Formula & Symmetry & Case & Theory & Remark & Result \\
\hline
encounter complex of RhH(CO)4 and GeH2 preceding the gas-phase insertion that yields Rh(GeH3)(CO)4 & - & singlet state & r2SCAN-D4//ωB97X-D3(BJ) & not checked against measurements & H(298 K) − ΣH(free reactants, 298 K) -66.5 kJ mol⁻¹ \\
diamond cubic silicon & Fd-3m & Se-Sn pair (Se_Si–Sn_Si), total magnetic moment 0 μB for q = +2 and 1 μB for q = +1 & HISS & such values missed their lab check & vertical photoluminescence energy for electron capture at charge +2 0.52 eV; optical ionization energy (vertical) for electron detrapping from charge +1 0.59 eV; vertical photoluminescence energy for hole capture at charge +1 0.82 eV; vertical absorption energy for exciting a valence band electron to the defect at charge +2 0.90 eV \\